Calculated properties

| Crystal | Symmetry | Case | Theory | Mean atomic volume [Å³/atom] |
|---|---|---|---|---|
| BaPb₃ | R3̄m, rhombohedral | - | PET-MAD-S 1.6 (machine-learned potential) | 34 |
| WMo₇ | P2/m, monoclinic | (100) biaxial strain, ε = +1.2% | DFT (LDA) | 15 |